At the HISS + one-dimensional multiphonon theory with HSE06 coupling level, F replacing O (F_O) in sinoite (disilicon dinitride oxide) (spin state with total moment 0 μB for defect charge +1 and 1 μB for defect charge 0) (remark: one charge is never the lowest (negative U); one vibration describes it poorly; from an extrapolated curve; other routes probably dominate; such values missed their lab check badly, and real capture can be far faster) shows a direct multiphonon electron capture cross-section at 300 K, charge state +1 of 1.7e-14 cm².

According to r2SCAN + one-dimensional multiphonon theory with HSE06 coupling, S replacing O (S_O) in beta-gallium(III) oxide (C2/m, No. 12) (O site in a shell of 3 Ga, mean radius 1.91 Å, charge states +1 and 0 with net moments of 1 μB and 0 μB respectively) (remark: one charge is never the lowest (negative U); the host also self-traps holes; from an extrapolated curve; near or past the s-wave limit, so it only shows fast capture; such values missed their lab check badly, and real capture can be far faster) has a hole trapping cross-section at 300 K, direct multiphonon mechanism, trap charge 0 before capture of 5.2e-15 cm².

According to HISS + one-dimensional multiphonon theory with HSE06 coupling, C replacing O (C_O) in hexagonal lanthana (spin state with total moment 2 μB for defect charge +2 and 1 μB for defect charge +1) (remark: one charge is never the lowest (negative U); other routes probably dominate; such values missed their lab check badly, and real capture can be far faster) has a direct multiphonon electron capture cross-section at 300 K, charge state +2 of 1.7e-17 cm².

According to HISS + one-dimensional multiphonon theory with HSE06 coupling, Sn replacing In neighboring the In vacancy (Sn_In–V_In) in bixbyite indium(III) oxide (first In site 6-coordinate by O, mean 2.18 Å, second In site 6-coordinate by O, mean 2.19 Å, spin-only moments 1 μB (charge -1) and 0 μB (charge -2), charge -2 in a higher-lying local minimum) (remark: one charge is never the lowest (negative U); the host also self-traps holes; from an extrapolated curve; other routes probably dominate; such values missed their lab check badly, and real capture can be far faster) has a hole trapping cross-section at 300 K, direct multiphonon mechanism, trap charge -2 before capture of 3.4e-15 cm².

According to DD-r2SCAN + one-dimensional multiphonon theory with HSE06 coupling, substitutional Si neighboring interstitial H (Si_C–H_i) in cubic diamond (carbon) (spin-polarized, total moment 1 μB at charge state 0 and 0 μB at charge state -1, not the lowest-energy structure but a metastable one at charge state -1) (remark: the pair isn't bound at some charges; other routes probably dominate; such values missed their lab check badly, and real capture can be far faster) has a direct multiphonon electron capture cross-section at 300 K, charge state 0 of 1.1e-23 cm².

At the DD-r2SCAN + one-dimensional multiphonon theory with HSE06 coupling level, Sn on Si's site next to interstitial N in diamond cubic Si (Fd-3m) (net spin 1 μB at charge 0 and 0 μB at charge -1, in a metastable form at charge 0) (remark: such values missed their lab check badly, and real capture can be far faster) shows a direct multiphonon electron capture cross-section at 300 K, charge state 0 of 3.5e-14 cm².

At the r2SCAN + one-dimensional multiphonon theory with HSE06 coupling level, As replacing Si neighboring Cl replacing C (As_Si–Cl_C) in 4H-silicon carbide (on the C h site and the Si h site, net spin polarization 1 μB in the +1 charge state and 0 μB in the 0 charge state) (remark: depends on the cell's size; from an extrapolated curve; other routes probably dominate; such values missed their lab check badly, and real capture can be far faster) shows a hole trapping cross-section at 300 K, direct multiphonon mechanism, trap charge 0 before capture of 2.4e-24 cm².

According to HSE06 + one-dimensional multiphonon theory, Sc replacing Ce (Sc_Ce) in ceria (cerium dioxide) (spin state with total moment 3 μB for defect charge +2 and 2 μB for defect charge +1) (remark: the same atoms are lower as another defect; from an extrapolated curve; such values missed their lab check badly, and real capture can be far faster) has a hole trapping cross-section at 300 K, direct multiphonon mechanism, trap charge +1 before capture of 1.4e-16 cm², a hole trapping cross-section at 150 K, direct multiphonon mechanism, trap charge +1 before capture of 4.6e-17 cm², a hole trapping cross-section at 450 K, direct multiphonon mechanism, trap charge +1 before capture of 2.1e-16 cm², a nonradiative hole capture coefficient at 300 K, direct multiphonon emission, for a centre initially in charge state +1 of 1.4e-09 cm³/s and an Ea of the hole-capture cross-section σp(T) around 300 K (initial charge state q = +1) of 0.03 eV.

According to DD-r2SCAN + one-dimensional multiphonon theory with HSE06 coupling, a Zn atom occupying a B lattice site in BN (F-43m, #216) (total spin moment of 2 μB in the +1 charge state and 1 μB in the 0 charge state) (remark: from an extrapolated curve; such values missed their lab check badly, and real capture can be far faster) has a hole trapping cross-section at 300 K, direct multiphonon mechanism, trap charge 0 before capture of 1.9e-14 cm².

According to HSE06 + one-dimensional multiphonon theory, the Ti vacancy (V_Ti) in anatase titanium dioxide (spin-polarized, total moment 2 μB at charge state 0 and 1 μB at charge state -1, not the lowest-energy structure but a metastable one at charge state 0) (remark: one charge is never the lowest (negative U); one vibration describes it poorly; the host also self-traps holes; from an extrapolated curve; such values missed their lab check badly, and real capture can be far faster) has a hole trapping cross-section at 300 K, direct multiphonon mechanism, trap charge -1 before capture of 1.8e-14 cm², a hole trapping cross-section at 150 K, direct multiphonon mechanism, trap charge -1 before capture of 3.7e-14 cm², a hole trapping cross-section at 450 K, direct multiphonon mechanism, trap charge -1 before capture of 1.1e-14 cm², a nonradiative hole capture coefficient at 300 K, direct multiphonon emission, for a centre initially in charge state -1 of 1.7e-07 cm³/s and an Ea of the hole-capture cross-section σp(T) around 300 K (initial charge state q = -1) of -0.03 eV.

At the HISS + one-dimensional multiphonon theory with HSE06 coupling level, O replacing N neighboring interstitial H (O_N–H_i) in beta-silicon nitride (P63/m, No. 176) (N site type: 3 × Si at mean 1.73 Å, spin polarization 1 μB at q = -1 and 0 μB at q = -2, metastable minimum used for q = -2) (remark: one charge is never the lowest (negative U); a lower electronic state was found; the pair isn't bound at some charges; such values missed their lab check badly, and real capture can be far faster) shows a direct multiphonon electron capture cross-section at 300 K, charge state -1 of 2.2e-21 cm².

According to DD-r2SCAN + one-dimensional multiphonon theory with HSE06 coupling, Al on Ga's site next to a vacancy of Zn in InGaZnO4 (P2/m) (with its cations ordered, net spin 1 μB at charge +1 and 0 μB at charge 0) (remark: one charge is never the lowest (negative U); from an extrapolated curve; such values missed their lab check badly, and real capture can be far faster) has a hole trapping cross-section at 300 K, direct multiphonon mechanism, trap charge 0 before capture of 3e-15 cm².

According to HSE06 + one-dimensional multiphonon theory, Cr replacing Hf (Cr_Hf) in ordered Hf0.5Zr0.5O2 (Pc, No. 7) (spin state with total moment 3 μB for defect charge -1 and 4 μB for defect charge -2) (remark: such values missed their lab check badly, and real capture can be far faster) has a direct multiphonon electron capture cross-section at 300 K, charge state -1 of 6.8e-17 cm², a direct multiphonon electron capture cross-section at 150 K, charge state -1 of 2.3e-17 cm², a direct multiphonon electron capture cross-section at 450 K, charge state -1 of 1e-16 cm², an electron capture coefficient Cn at 300 K by direct multiphonon capture, initial charge state -1 of 5.9e-10 cm³/s and an Ea of the electron capture cross section around 300 K, defect initially in charge state -1 of 0.03 eV.

At the HSE06 + one-dimensional multiphonon theory level, an In-on-P antisite defect (In_P) in ZB indium phosphide (spin state with total moment 2 μB for defect charge +2 and 3 μB for defect charge +1) (remark: the spin is unsure; from an extrapolated curve; other routes probably dominate; such values missed their lab check badly, and real capture can be far faster) shows a direct multiphonon electron capture cross-section at 300 K, charge state +2 of 1.4e-18 cm², a direct multiphonon electron capture cross-section at 150 K, charge state +2 of 2.9e-20 cm², a direct multiphonon electron capture cross-section at 450 K, charge state +2 of 5.7e-18 cm², an electron capture coefficient Cn at 300 K by direct multiphonon capture, initial charge state +2 of 5.9e-11 cm³/s and an Ea of the electron capture cross section around 300 K, defect initially in charge state +2 of 0.11 eV.

According to HSE06 + one-dimensional multiphonon theory, interstitial H next to interstitial O in monoclinic HfO2 (P21/c) (net spin 1 μB at charge 0 and 0 μB at charge -1) (remark: one charge is never the lowest (negative U); such values missed their lab check badly, and real capture can be far faster) has a direct multiphonon electron capture cross-section at 300 K, charge state 0 of 2.4e-24 cm², a direct multiphonon electron capture cross-section at 450 K, charge state 0 of 1e-22 cm², an electron capture coefficient Cn at 300 K by direct multiphonon capture, initial charge state 0 of 2.3e-17 cm³/s and an Ea of the electron capture cross section around 300 K, defect initially in charge state 0 of 0.23 eV.

According to HSE06 + one-dimensional multiphonon theory, P on Si's site next to Sn on Si's site in α-quartz SiO2 (P3221) (net spin 1 μB at charge 0 and 0 μB at charge -1, in a metastable form at charge -1) (remark: such values missed their lab check badly, and real capture can be far faster) has a direct multiphonon electron capture cross-section at 300 K, charge state 0 of 8.2e-16 cm², a direct multiphonon electron capture cross-section at 150 K, charge state 0 of 5e-16 cm², a direct multiphonon electron capture cross-section at 450 K, charge state 0 of 1.4e-15 cm², an electron capture coefficient Cn at 300 K by direct multiphonon capture, initial charge state 0 of 1.4e-08 cm³/s and an Ea of the electron capture cross section around 300 K, defect initially in charge state 0 of 0.03 eV.